DFT results

Within DFT-LDA, LiAuB2C2 (P-3m1) (remark: doubtful: it includes the strain energy of another functional's geometry) is found to have a formation energy of 0.08 eV per atom.
Within DFT (PBEsol), GaAlBi₂ intermetallic (P3m1, no. 156) is found to have a formation energy of 0.09 eV per atom.
Within PET-OMat-S (machine-learned potential), VFe₂Al intermetallic (Fm-3m, no. 225) is found to have a formation energy of -0.43 eV per atom.
A sheet of BiSbSe2Te was studied in PBEsol+D3(BJ), where its formation energy equals -0.11 eV per atom.
CsLuS2 (R-3m) was studied in LAK, where its formation energy equals -2.12 eV per atom.
Within PET-MAD-S 1.6 (machine-learned potential), Ti₄Si₂PbGe (Pmmm, no. 47) (SL with (m, n) = (2, 2)) (remark: doubtful: the cells may differ in a second way, such as a distortion that only some of them made, so their differences needn't come from the stated change) is found to have a formation energy of -0.29 eV per atom.
Within rev-vdW-DF2, Nb₆InPt intermetallic (P-4m2, no. 115) (SL with (m, n) = (2, 2)) (remark: doubtful: it includes the strain energy of another functional's geometry) is found to have a formation energy of -0.21 eV per atom.
Within DFT (PBE), CrFeC₂ (chromium iron carbide) (P-6m2, no. 187) is found to have a formation energy of 0.25 eV per atom.
Within r2SCAN meta-GGA, CsSnIBr₂ perovskite (P4/mmm, no. 123) is found to have a formation energy of -1.36 eV per atom.
Gd₂LaYO₆ (gadolinium lanthanum yttrium oxide) (P3m1, no. 156) (SL with (m, n) = (1, 1)) was studied in DFT (PBEsol), where its formation energy equals -3.56 eV per atom.
HfTiN₂ (hafnium titanium nitride) (C2/m, no. 12) was studied in WC, where its formation energy equals -2.13 eV per atom.
FeCoPt₂Pd₂Ni₂ (Pmmm, no. 47) (SL with (m, n) = (1, 1)) was studied in DFT (PBE), where its formation energy equals -0.07 eV per atom.